DFT results

According to r²SCAN ΔSCF, interstitial H next to interstitial N in monoclinic HfO2 [P21/c] (charge 0, atom: Hf with 7 O at 2.11 to 2.25 Å and 1 N at 2.20 Å, 2.2 Å from the defect) (remark: such values missed their lab check, which had only other elements; the frozen core may make Hf's shifts 10 to 20% too large) has a Hf 4f core-level shift relative to the perfect crystal of 0.01 eV, an initial-state term of ΔE_B(Hf 4f) (defective minus perfect crystal) of 0.10 eV and a final-state contribution to the Hf 4f core-level shift relative to the perfect crystal of -0.09 eV.
At the PBEsol level, perovskite SrTiO3 with 1 Ga substituting for Ti and 1 H interstitial per 8 formula units (0 K clamped monodomain response, lowest-energy atomic arrangement found, zero-stress geometry in P1, axes a_pc ≤ b_pc ≤ c_pc) (remark: the same calculation in r2SCAN+rVV10 missed its lab check; a very soft mode makes the permittivity uncertain along one axis; functionals disagree over twofold along one direction; functionals disagree on whether it's polar; the cell is polar, so this may be a frozen ferroelectric's response; omits the quantum motion that keeps real SrTiO3 non-polar) shows a smallest eigenvalue of the static dielectric tensor of 93.8, an intermediate principal static dielectric constant of 124 and a largest eigenvalue of the static dielectric tensor of 342.
At the HSE06 ΔSCF on r²SCAN geometries level, a hydroxyl's O at interstitial H (charge +1) in a-InGaZnO4 (cooling rate 3 K/ps) (remark: a learned potential made the glass; some sites include a lasting rearrangement of the glass) shows a 1σ spread of the O 1s core-level binding-energy shift over 26 sites of 0.29 eV.
According to ωB97M-V//r²SCAN+rVV10 with a CCSD(T) cluster correction, the reaction O-SiHMe(OEt)* + H2O → O-SiHMe(OH)* + EtOH (co-reactant's ligand exchange; following O-H* + SiHMe(OEt)2 → O-SiHMe(OEt)* + EtOH; the grafted Si is bonded to one O of the surface) on a-SiO2 with 4.1 OH/nm² (periodic surface cell, 1.45 nm²) (remark: r2SCAN+rVV10 missed its lab check on barriers; one patch of a glass that a learned potential made) has an energy barrier measured from the adsorbed state of 1.09 eV, a relative energy of the transition state (zero = separated reactants) of 0.66 eV and a ΔE‡_rev (adsorbed products) of 0.80 eV.
According to HSE06 on r²SCAN geometries, an O atom (bonded to 2 In and 1 Ga; 2.71 Å from the defect) at an O vacancy (charge 0; the missing O was bonded to 2 In and 2 Zn; nearest metals Zn at 1.6 Å, In at 1.7 Å, In at 2.4 Å, Zn at 2.4 Å and Zn at 3.7 Å) in amorphous In-Ga-Zn oxide (In:Ga:Zn = 2:1:3) (remark: such values missed their lab check; a learned potential made the glass) has a ¹⁷O quadrupolar coupling constant C_Q of 3.92 MHz.
According to optB88-vdW//rev-vdW-DF2, CH3C(C)OH on the (0001) surface of ruthenium (remark: the same calculation in rev-vdW-DF2 missed its lab check) has a formation energy (gas-phase references: CH4, H2O, H2) of 2.18 eV.
At the r²SCAN + T-matrix and Boltzmann transport level, an Er atom occupying a Si lattice site in 4H-carborundum (polytype 4H, cubic (k) Si site, charge state -1, N_def = 1E20 cm^-3, direction-averaged, carrier scattering of phonons omitted) (remark: this method missed its lab check on dopants that give free carriers) shows a κ_lat at 300 K with the defects modeled as pure mass disorder of 147 W m⁻¹ K⁻¹.
According to RPBE//rev-vdW-DF2, the reaction Al(iPr-amd)(CH3)* → Al(CH3)* + iPr-amd* on Cu(111) (iPr-amd: N,N'-diisopropylacetamidinate) (remark: the saddle has no imaginary mode on a rigid slab) has a forward activation barrier from the adsorbed reactant of 1.80 eV.
According to RPBE//rev-vdW-DF2, Mo(110) slab with adsorbed atomic Br (remark: the same calculation in rev-vdW-DF2 missed its lab check) has an adsorbate binding energy (negative = attractive) of -3.45 eV and a ΔE_form (ref. HBr(g) and H2(g)) of -1.86 eV.
At the detailed balance with unit sticking on rev-vdW-DF2 level, SiCl3N(C(CH3)(NCH(CH3)2))(CH(CH3)2) on the Ni/Si-terminated NiSi(111) surface (remark: this method missed its lab check on binding energies; a lower, chelated state may have been missed) shows a log10 of the thermal desorption rate constant k_des in s⁻¹ at 200 °C of 9.2, a log10 of the thermal desorption rate constant k_des in s⁻¹ at 300 °C of 11.1 and a log10 of the thermal desorption rate constant k_des in s⁻¹ at 400 °C of 12.4.
According to r²SCAN+rVV10, the reaction Mg* + 2 HCl(g) + TMEDA(g) → Mg vacancy holding 2 H + MgCl2(TMEDA)(g) (TMEDA = tetramethylethylenediamine) at a top Mg atom (originally bonded to 5 O) on clean MgO(100) surface (1.41 nm^2 surface supercell) (remark: not checked against measurements) has an energy change of the overall reaction per etched atom of -1.34 eV.
At the r2SCAN level, substitutional In neighboring the H interstitial in diamond cubic elemental silicon [Fd-3m, No. 227] (net charge 0 e) (remark: such values missed their lab check; one k-point can split like atoms by about 0.3 eV; the frozen core may make Si's shifts 10 to 20% too large) shows a ΔE_B(Si 2p) w.r.t. perfect bulk (initial-state approx., 1 atom, 3.8 Å from defect center) of -0.03 eV, an initial-state Si 2p BE shift vs. pristine bulk (one atom at 4.2 Å from the defect center, lower-valued of 2 distinct environments there) of -0.06 eV, a mean Si 2p BE shift vs. defect-free bulk in the initial-state approximation (2 atoms 4.2 Å from the defect centre, higher-valued of 2 groups at this distance) of 0.06 eV, an initial-state chemical shift of the Si 2p binding energy with respect to the defect-free host, averaged over 2 atoms located 4.3 Å from the center of the defect of -0.01 eV, an initial-state chemical shift of the Si 2p binding energy with respect to the defect-free host, averaged over 2 atoms located 4.5 Å from the center of the defect of 0.07 eV and a ΔE_B(Si 2p) w.r.t. perfect bulk (initial-state approx., 1 atom, 5.7 Å from defect center) of 0.08 eV.
According to rev-vdW-DF2, adsorbed H2O on Si-terminated C54-TiSi2(111) has a vibrational zero-point energy change accompanying adsorption of 0.07 eV, a net QTAIM charge on the adsorbate of -0.02 e, a ΔΦ_ads at an area of 1.36 nm² per adsorbate of -0.34 eV and a highest unscaled harmonic adsorbate frequency ω_max of 3652 cm-1.
According to harmonic transition-state theory on optB88-vdW//rev-vdW-DF2, the reaction CH3CO* → CH2CO* + H* on Rh(111) (remark: the same calculation in rev-vdW-DF2 missed its lab check on barriers) has a log10(k_f/s⁻¹) at 200 °C of 4.3, a log10(k_f/s⁻¹) at 300 °C of 5.6, a log10(k_f/s⁻¹) at 400 °C of 6.6 and a log10 of the reverse rate coefficient in s⁻¹ per surface site at 300 °C, for unit coverages of the reacting species of 7.8.
At the B3LYP-D4/C-PCM with no outer waters level, the aqueous [Ge(C2O4)(OH)2(H2O)2] complex (octahedral, singlet, ligand bound by 2 carboxyl O; ligand, in any protonation state: oxalate) shows a largest harmonic wavenumber of 3793 cm-1.
At the r²SCAN+SOC level, ordered Na0.5Li2.5Sn2 [R3m, No. 160] (after r2SCAN structural relaxation) shows a ⟨v_F⟩ of 5.48 ×10⁵ m/s.